- N-site Sn substitutional in a freestanding hexagonal BN sheet: r2SCAN+rVV10 + SOC (remark: such values missed their lab check) (+1/0) charge transition level above the VBM 0.75 eV, (+1/0) transition level referenced to vacuum -5.29 eV, (0/-1) charge transition level above the VBM 3.15 eV, (0/-1) transition level referenced to vacuum -2.89 eV
- wurtzite Al0.67Sc0.33N with Mg on 8.33% of the cation sites and O on 8.33% of the anion sites, stress-free, one quasi-random Al28Sc16Mg4N44O4 cell, uniform polarization reversal through the layered hexagonal structure: r2SCAN+rVV10 (remark: not checked against measurements) energy barrier for polarization reversal 75.2 meV per formula unit, relative energy of the reversed state (initial state = 0, dopants not redistributed) 16.3 meV per formula unit
- transition state of the gas-phase reaction Mo(cyclo[CH2CHCHCHCHCHCH])(CO)2 + HOSiH2OSiH2OH → MoH(cyclo[CH2CHCHCHCHCHCH])(OSiH2OSiH2OH)(CO)2, singlet path; second reactant: a molecular model of a pair of neighbouring silanols; surface modeled: silica: ωB97X-D3(BJ) interatomic distance R(H-O) of the cleaving bond 1.40 Å, H–O Mayer BO (bond being broken) 0.23, Mo···H separation in the nascent bond 1.70 Å, Mayer bond order of the forming Mo-H bond 0.56, Mo···O separation in the nascent bond 2.22 Å, Mayer bond order of the forming Mo-O bond 0.32
- amorphous Al₂O₃ sandwiched between TiN(001) electrodes with 5.2 additional O atoms/nm², O atom (bonded to 2 Al at 1.82 to 2.02 Å and 1 Ti at 1.86 Å; bonded to the added Al; 2.0 Å into the amorphous Al2O3 from the electrode's outer plane) at Al on Ti's site (2.0 Å into the amorphous Al2O3 from the electrode's outer plane) in a stack: PBEsol ΔSCF on r2SCAN geometries (remark: atoms' shifts narrowly missed their lab check; one small model of the interface; the stack has a lower, rebuilt form; includes a wider rearrangement of the stack; atoms move off their sites; the oxide's binding energies are probably too high) O 1s core-electron binding energy (CEBE) from the Fermi level, with one-line calibration to experiment 530.38 eV